First-principles data

[HSE06-D3(BJ)//r²SCAN+rVV10] β-Si3N4(0001) with 6.0 NH2 and 6.0 NH per nm², reaction N-Ta(NH2)2(NMe2)2* + NH3 → N-Ta(NH2)3(NMe2)* + HNMe2 (co-reactant's ligand exchange; following N-H* + Ta(NMe2)5 → N-Ta(NMe2)4* + HNMe2 and then N-Ta(NMe2)4* + NH3 → N-Ta(NH2)(NMe2)3* + HNMe2 and then N-Ta(NH2)(NMe2)3* + NH3 → N-Ta(NH2)2(NMe2)2* + HNMe2; the grafted Ta is bonded to one NH of the surface), 1.50 nm² cell: position of the reacted slab's lowest empty electronic state relative to E_vac after release of any product gas = -0.86 eV
[r²SCAN+rVV10] H-covered Si(001)-2×1, reaction GeH3(g) + H* → GeH4(g) (abstraction by a radical) at a surface Ge atom next to Si, 2.36 nm² cell (remark: its k-points omit Γ, so the gap may be too wide): position of the reacted slab's lowest empty electronic state relative to E_vac after release of any product gas = -4.08 eV
[r²SCAN+rVV10] (111)-oriented germanium in which every top surface atom carries one H atom, etch step (*Ge)GeH2Cl + H2O(g) → *GeH + GeH2Cl(OH)(g) (H2O breaking the last Ge-Ge back bond), periodic slab with a lateral area of 1.25 nm² (remark: its k-points omit Γ, so the gap may be too wide): bottom of the slab's unoccupied states relative to vacuum at the end of the step, with any evolved gas removed = -3.20 eV